Simulation summary

According to PBEsol, the $\mathrm{Ga_{Cu}}$ defect in rhombohedral CuLaO$_{3}$ (substituted fraction x = 1/8) has a density of states N(E) averaged over approximately E$_{F}$ ± 0.4 eV of 0.275 states/eV per atom. At the r2SCAN level, Au$_{3}$FeCr$_{2}$Hf$_{3}$Si$_{6}$ [No. 22] shows a mean atomic volume of 15.9 Å³ per atom. At the PBEsol level, Cr$_{2}$ScTe$_{4}$ [No. 12] shows a mean atomic volume of 25.0 Å³ per atom. At the r2SCAN level, a Ni$_{5}$Pd$_{7}$(1 0 0) slab [No. 12] (d$_{slab}$ = 5.4 Å) shows a total magnetic moment per atom of 0.54 μ_B/atom. At the OFR2 level, a neutral H interstitial in Au4Cu [C2/m] (30-atom cell, Au-rich) (remark: doubtful: it includes the strain energy of another functional's geometry) shows an energy of formation of 0.68 eV. At the r2SCAN level, Nb substituting for Sb in CuSbF6 [Fm-3m] (1 in 4) (remark: doubtful: the cells may differ in a second way, such as a distortion that only some of them made, so their differences needn't come from the stated change) shows a unit cell dimension a of 7.766 Å and a change in average atomic volume of -11.18 %. According to r2SCAN+rVV10, the $\mathrm{Te_{Pb}}$ defect in tetragonal lead titanate (substituted fraction x = 1/8) has a substitutional energy of 3.93 eV. At the PBEsol level, vanadium replacing aluminum in elpasolite-type AlNaRb$_{2}$F$_{6}$ (substituted fraction x = 1/4) (remark: doubtful: the run may have ended in a false, metastable or unconverged electronic or spin state) shows a calculated largest E$_{g}$ near the Fermi energy of 4.180 eV and a calculated E$_{LUMO}$ − E$_{HOMO}$ of 0.000 eV. According to PBEsol+DMFT, a (0001) film of iridium (thickness ≈ 13 Å, Pd substituted for the outermost Ir) has a largest screened d-shell local moment in the paramagnetic phase of 0.047 μB, a maximum equal-time d-shell moment of 0.723 μB and a ratio of the quasiparticle effective mass to the band mass of 1.028. At the r2SCAN level, the $\mathrm{Vac_{Fe}}^{0}$ defect in wolframite-type iron vanadate [No. 13] (24-atom supercell) (remark: not the ground state) shows a net spin magnetization integrated over the cell of 12 μB and a maximum atom-resolved spin moment of 3.914 μB. At the r2SCAN+rVV10 level, the $\mathrm{Bi_{Sb}}$ defect in ordered In$_{0.5}$Al$_{0.5}$As$_{0.75}$Sb$_{0.25}$ [No. 156] (substituted fraction x = 1/4) shows a substitutional energy of 0.60 eV. At the r2SCAN level, HgDy [No. 221] shows a density of states N(E) averaged over approximately E$_{F}$ ± 0.2 eV of 4.423 states/eV per atom, an average v$_{F}$ of 1.045 10⁵ m/s, a degree of spin polarisation around E$_{F}$ of -86.98 % and a maximum atom-resolved spin moment of 4.679 μB.